{"compound": "4H-SiC", "space_group": "P63mc", "system": "Ni on Si's site, 4H polytype, hexagonal (h) Si site, charge -1, 3 unpaired electrons, no free-carrier scattering, 1e20 defects/cm³, averaged over directions", "method": "r2SCAN + T-matrix and Boltzmann transport", "remark": "this method missed its lab check on dopants that give free carriers; the defect's scattering is probably a little low; leaves out scattering by the defect's spin or reorientation", "κph at T = 200 K [W m⁻¹ K⁻¹]": 398, "κph at T = 400 K [W m⁻¹ K⁻¹]": 155, "κph at T = 600 K [W m⁻¹ K⁻¹]": 103}